{"formula": "Al₃Cu₂NiSc₂Y", "sg": "No. 38", "xc": "r2SCAN meta-GGA", "distance between the nearest nickel and aluminum atoms [Å]": 2.47, "distance between the nearest copper and aluminum atoms [Å]": 2.55, "distance between the nearest scandium and nickel atoms [Å]": 2.70, "distance between the nearest yttrium and nickel atoms [Å]": 2.85}
{"formula": "CaMoO₆Y₂", "sg": "No. 1", "xc": "r²SCAN+U shifted to the HSE06 gap", "computed optical absorption onset relative to E_g [eV]": 0.14, "direct absorption onset at α = 10 μm⁻¹ [eV]": 4.76, "direct optical absorption coefficient α at λ = 589 nm [per μm]": 0.44, "η_max of an ideal 0.5 μm thick solar cell (direct transitions only) [%]": 6.7}
{"formula": "O₁₁Si₄V₂", "sg": "No. 2", "xc": "r²SCAN+U", "stiffness coefficient c44 [GPa]": 42.0, "stiffness coefficient c55 [GPa]": 41.2, "stiffness coefficient c66 [GPa]": 53.5, "stiffness coefficient c14 [GPa]": -20.7, "stiffness coefficient c15 [GPa]": -7.2, "stiffness coefficient c16 [GPa]": 11.3}
{"formula": "CoHfIn", "sg": "No. 189", "xc": "r2SCAN meta-GGA", "computed VBM–CBM gap [eV]": 0.00}
{"formula": "CuInSn₄", "sg": "No. 15", "xc": "r2SCAN meta-GGA", "unscreened intraband plasma energy [eV]": 5.87, "lowest principal unscreened plasma frequency [eV]": 5.22, "energy of the lowest-lying plasmon [eV]": 12.93, "plasmonic quality factor −ε_1/ε_2 at 633 nm": 1.1, "total solar absorptance of an opaque surface [%]": 18, "visible light transmittance of a 10 nm film [%]": 13}
{"formula": "V2MnCoIr2Ga2", "sg": "P-4m2", "xc": "r2SCAN meta-GGA", "average interband contribution to Im(ε) in the 800–2500 nm range": 31}
{"formula": "Ca₂MnRh₄Sb₃", "sg": "No. 115", "xc": "r2SCAN meta-GGA", "electron occupation of the 3d subshell per manganese atom": 5.5, "occupied Mn 3d band center relative to the Fermi level [eV]": -3.11, "electron occupation of the 4d subshell per rhodium atom": 8.6, "occupied Rh 4d band center relative to the Fermi level [eV]": -2.66, "electron occupation of the 5s subshell per antimony atom": 1.6, "occupied Sb 5s band center relative to the Fermi level [eV]": -10.35}
{"formula": "BiCdNa", "sg": "No. 186", "xc": "r²SCAN+rVV10", "cell volume per atom [Å³ per atom]": 27.5}
{"formula": "Au₅Ca₄Si₃", "sg": "No. 8", "xc": "r2SCAN meta-GGA", "B_0 [GPa]": 81}
{"formula": "Cu₂ScTe₄Y", "sg": "No. 10", "xc": "r²SCAN+rVV10", "DOS effective mass m_d* of the conduction band [m₀]": 0.39, "effective conduction band density of states (300 K) [per cm³]": 6e+18, "gap to the next-higher conduction band [eV]": 0.35, "hole effective mass [m₀]": 0.37, "hole DOS effective mass [m₀]": 0.68, "VB effective density of states at 300 K [per cm³]": 1.4e+19}
{"formula": "CeCmBr6", "sg": "Amm2", "xc": "r²SCAN+rVV10 shifted to the HSE06 gap", "n(0)": 1.91, "high-frequency dielectric constant": 3.66, "n at 589 nm": 1.94, "long-wavelength birefringence": 0.080, "optical anisotropy Δn (589 nm)": 0.085, "V_d": 45}
{"formula": "Na3Mg2MoO6", "sg": "C2/m", "xc": "HSE06 hybrid DFT", "computed VBM–CBM gap [eV]": 1.98}